{"formula": "B1 Be2 H2 K1 O3", "sg": "R32, no. 155", "xc": "HSE06@PBE", "calculated E_g [eV]": 6.02}
{"formula": "Ga1 Rh2 Ti2 Zn1", "sg": "C2/m, no. 12", "xc": "GGA-PBEsol", "calculated E_g [eV]": 0.00}
{"formula": "Ag3 Ga2 Se6 Tl1", "sg": "I-4, no. 82", "xc": "HSE", "calculated E_g [eV]": 0.86}
{"formula": "C1 N2 Pb1", "sg": "P6_3/mmc, no. 194", "case": "in the unit cell of SnCN2", "xc": "r²SCAN", "calculated E_g [eV]": 0.59}
{"formula": "Au2 U1", "sg": "Cmmm, no. 65", "case": "(001) in-plane biaxial strain of +3%", "xc": "GGA-PBEsol", "calculated E_g [eV]": 0.00}
{"formula": "C14H12F4I2N2", "sg": "P2_1/c, no. 14", "xc": "revM06", "calculated E_g [eV]": 6.19}
{"formula": "Al5 As1 Ga3 Sb7", "sg": "R3m, no. 160", "xc": "HSE", "calculated E_g [eV]": 0.81}
{"formula": "S", "sg": "P2_1/c, no. 14", "case": "(010) in-plane biaxial strain of -1%", "xc": "revM06", "calculated E_g [eV]": 4.95, "experimental value": "unstrained S (Fddd): band gap = 2.5 eV"}
{"formula": "Ba1 La1 Mn2 S5", "sg": "P4/mmm, no. 123", "case": "biaxially strained by +1.5% in the (001) plane, cell otherwise fixed", "xc": "OFR2", "calculated E_g [eV]": 0.00}
{"formula": "Cu2 Ge1 Mn1 S4", "sg": "I-42m, no. 121", "case": "biaxially strained by +2% in the (001) plane, cell otherwise fixed", "xc": "r²SCAN", "calculated E_g [eV]": 0.62, "experimental value": "unstrained Cu2 Ge1 Mn1 S4 (Pmn21): band gap = 1.9 eV"}
{"formula": "Mo4 S1 Se3 Te4", "sg": "Cm, no. 8", "xc": "rev-vdW-DF2", "calculated E_g [eV]": 0.52}
{"formula": "Bi4STe5", "sg": "Cm", "case": "+2.25% shear strain between [010] and [001]", "xc": "HSE06+D3(BJ)", "calculated E_g [eV]": 0.87}
{"formula": "B2 Co1 O6 Sn1", "sg": "R-3, no. 148", "xc": "HLE16", "calculated E_g [eV]": 1.01}
{"formula": "Mo1 Nb3 W4", "sg": "P4/mmm, no. 123", "case": "-3% strain applied along the [110] axis", "xc": "PBEsol+DMFT", "calculated E_g [eV]": 0.00}
{"formula": "Ga5 Ru2 Sr1", "sg": "Immm, no. 71", "xc": "HSE12s", "calculated E_g [eV]": 0.00}
{"formula": "Hg1 Sb4 Sn2 Zn1", "sg": "C2, no. 5", "xc": "GGA-PBEsol", "calculated E_g [eV]": 0.00}